Simulation summary

CsRbBr₂F₄ (space group #166); PET-MAD-S 1.6 (machine-learned potential); energy of formation -1.94 eV/atom
Na₄GaBr₅ (space group #12); DFT-HSE06; calculated band gap 4.31 eV